Simulation summary

Task: estimate the r2SCAN result for Sn substituting for Si (Sn_{Si}) in sinoite (disilicon dinitride oxide) (charge state 0).
Answer: q_Bader(N) for one atom 3.6 Å from the defect center -2.31 e, q_Bader(N) for one atom 4.5 Å from the defect center -2.30 e, q_Bader(Si) for one atom 4.5 Å from the defect center 3.12 e and q_Bader(N) for one atom 5.0 Å from the defect center -2.31 e

Q: What does r2SCAN on r2SCAN+rVV10 geometries give for an N atom (in C6H18HfN3; bonded to 2 C and Hf; one of 2 alike) of the adsorbed product of the step N-Hf(NEtMe)3* + NH3 → N-Hf(NH2)(NEtMe)2* + HNEtMe (earlier: Hf(NEtMe)4 binds at N-H and loses NEtMe as HNEtMe) on β-Si3N4 (0001) with surface densities of 6.0 nm⁻² for NH2 and 6.0 nm⁻² for NH (adsorbate coverage of 0.67 per nm²) (remark: the product may have lower forms)?
A: The Bader atomic charge q(N) in the electronic ground state is -1.26 e, the Bader charge of N with the core hole (hole charge included) is -1.18 e, the Bader electrons gained by the adsorbate upon core-hole creation (overestimates the charge transfer) is 0.16 and the spread of initial-state N 1s binding-energy shifts over like sites (maximum minus minimum) is 0.25 eV.

Task: estimate the r2SCAN on r2SCAN+rVV10 geometries result for an N atom (in C6H18N3Sn; bonded to 2 C and Sn; one of 3 alike) of reacted Sn(NMe2)4 (split into C6H18N3Sn (on Si) and C2H6N (on Si)) on H-terminated Si(100)-(2×1) (one H per dimer atom) (adsorbate coverage of 0.85 per nm²) (remark: other products may be lower).
Answer: Bader atomic charge q(N) in the electronic ground state -1.20 e, Bader charge of N with the core hole (hole charge included) -1.17 e, Bader electrons gained by the adsorbate upon core-hole creation (overestimates the charge transfer) 0.33 and spread of initial-state N 1s binding-energy shifts over like sites (maximum minus minimum) 0.33 eV

Q: What does r2SCAN on r2SCAN+rVV10 geometries give for a surface N atom (bonded to H and 3 Al; level with the adsorbate-free surface's top heavy atom) beside reacted H2 (split into H (on N) and H (on Al)) on bare, unpassivated (10-10) AlN (adsorbate coverage of 1.08 per nm²) (remark: other products may be lower)?
A: The Bader atomic charge q(N) in the electronic ground state is -2.05 e and the Bader charge of N with the core hole (hole charge included) is -1.61 e.